Calculated properties

W2AlSi3 in P4mm, tetragonal; r²SCAN; ΔHf -0.27 eV per atom